Q: What does r2SCAN+rVV10 give for WCl5 adsorbed on bare β-Ga2O3(010) (coverage 0.73 per nm², intact) (remark: the surface is metastable, as it has a lower form; at best metastable, as a reacted form is lower in r2SCAN+rVV10; a bond of the surface opens)?
A: The shortest bond length between an Cl atom of the adsorbate and an Ga atom of the surface is 2.21 Å, the shortest bond length between an W atom of the adsorbate and an O atom of the surface is 1.82 Å and the maximum adsorption-induced W–Cl bond length change is 0.341 Å.